r²SCAN run on BaIrF6 [R-3m, No. 166] finished: N(E) within ~0.2 eV of E_F = 0.695 states/eV per atom, spin polarization near E_F = -99.97 %, maximum atom-resolved spin moment = 0.573 Bohr magnetons